## a-InGaZnO₄ at a low density of 4.75 g/cm³, O atom (of a hydroxyl; neighbours Zn at 2.12 Å (which has 4 O), Zn at 2.13 Å (4 O), In at 2.21 Å (6 O); H at 0.996 Å; 1.0 Å from the defect) at interstitial H (charge +1; as a hydroxyl; nearest metals Zn at 2.5 Å, In at 2.6 Å, Zn at 2.6 Å, In at 2.8 Å and In at 3.0 Å)
LAK on r2SCAN geometries results
remark: such values missed their lab check; a learned potential made the glass
¹⁷O quadrupolar coupling constant C_Q: -4.62 MHz
quadrupolar asymmetry: 0.56